First-principles data

We ran r²SCAN+rVV10 on Lu2In3P5 (Pm, No. 6) and found that its E_f is -0.87 eV per atom.

When In2SbSe5 (P2/c, No. 13) is calculated with r²SCAN+rVV10, the E_f is -0.49 eV per atom.

We ran DFT-r2SCAN on V2Mn2C (P4/nmm, No. 129) and found that its E_f is -0.33 eV per atom.

We ran DFT-r2SCAN on Lu2MoO5 (P4_2/m, No. 84) and found that its E_f is -3.17 eV per atom.

When InAl3N4 (P21) is calculated with DFT-r2SCAN, the E_f is -1.23 eV per atom.

We ran DFT-r2SCAN on BaPdSc2O6 (Cmcm, No. 63) and found that its E_f is -2.68 eV per atom.

When WMo3 (Fm-3m, No. 225) is calculated with DFT-r2SCAN, the E_f is 0.00 eV per atom.

When RuIrTaSe6 (Pmn2_1, No. 31) is calculated with r²SCAN+rVV10, the E_f is -0.59 eV per atom.